| Formula | Space group | Method | Result |
|---|---|---|---|
| Fr2TlSbBr6 | Fm-3m | r2SCAN+rVV10 | ΔE_hull 29 meV per atom; mass density 5.18 g cm⁻³; formation enthalpy with spin-orbit coupling -1.272 eV atom⁻¹ |
| LaRh3Ge2 | P6/mmm | r2SCAN meta-GGA | Ge 4s electron count per atom (filled states) 1.3; germanium 4s band centre (filled states only, Fermi level at zero) -9.66 eV; Ge 4p electron count per atom (filled states) 2.7; germanium 4p band centre (filled states only, Fermi level at zero) -3.97 eV |